Formula, Case, Method, Remark, Result
isolated slab with 6 metal-atom layers built from bulk ferroelectric Pca21 ZrO2 in the (111) orientation, "P along c, 1×2 supercell, 2 × (OH⁻ on the P+ face, H⁺ on the P− face), 1 Si_Zr per 92 Å² cell, dopants in the central layers", r2SCAN+rVV10, not checked against measurements, solution energy (taking up α-cristobalite and giving off monoclinic ZrO2) 2.073 eV per Si
isolated slab with 6 metal-atom layers built from bulk ferroelectric Pca21 HfO2 in the (111) orientation, "polar axis c, with 1 × (OH⁻ added on the positive face and H⁺ added on the negative face), doped with 1 Si for Hf per 45 Å² cell, dopants in the middle layers", r2SCAN on r2SCAN+rVV10 geometries, not checked against measurements, solution energy (taking up α-cristobalite and giving off monoclinic HfO2) 2.282 eV per Si
"m-Hf0.5Zr0.5O2 (-111) slab in vacuum (P21/c, 6 cation layers)", "Hf and Zr in alternate planes, with 2 H2O taken up on each face, doped with 1 Si for Hf per 44 Å² cell, dopants in the middle layers", one-shot HSE06 on r2SCAN+rVV10 orbitals and geometries, not checked against measurements, solution energy (taking up α-cristobalite and giving off monoclinic HfO2) 2.241 eV per Si